- tetragonal SiWO5 in I4mm: vdW-DF-cx (remark: doubtful) hole mass (harmonic mean over directions) 1.393 m_e
- orthorhombic Pb2ZrTiS6 in Amm2: rSCAN hole mass (harmonic mean over directions) 0.620 m_e
- rhombohedral KLiNb2O6 in R3: LDA (remark: doubtful) hole mass (harmonic mean over directions) 2.662 m_e
- W2SSe3, two-dimensional (2D) nanosheet: GGA-PBE hole mass (harmonic mean over directions) 0.442 m_e
- tetragonal Cs2SnCdI6 in P4/m: GGA-PBEsol hole mass (harmonic mean over directions) 0.305 m_e
- orthorhombic MgZnSnSe4 in Aem2: GGA-PBEsol hole mass (harmonic mean over directions) 0.390 m_e, energy relative to the I-4 order 0.160 meV/atom
- orthorhombic GeSn3O8 in Immm: r²SCAN+rVV10 hole mass (harmonic mean over directions) 1.389 m_e
- monoclinic Zn3S2Se in Cm, -2.4% uniaxial strain along [100]: GGA-PBEsol hole mass (harmonic mean over directions) 0.359 m_e, energy relative to the unstrained cell 3.386 meV/atom, uniaxial stress, positive in tension -2.127 GPa
- trigonal Al3PAsSb in P3m1: GGA-PBE hole mass (harmonic mean over directions) 0.245 m_e
- orthorhombic tungstia in Pbca, +2% uniaxial strain along [001]: GGA-PBE (remark: doubtful) hole mass (harmonic mean over directions) 1.757 m_e
- trigonal HgZn3S4 in P3m1, +1.5% biaxial strain in the (0001) plane: mBJ hole mass (harmonic mean over directions) 0.700 m_e
- tetragonal Cs3Rb2Br2I3 in I4/mmm, +1.6% uniaxial strain along [001]: GGA-PBEsol hole mass (harmonic mean over directions) 1.070 m_e, energy relative to the unstrained cell 0.885 meV/atom, uniaxial stress, positive in tension 0.367 GPa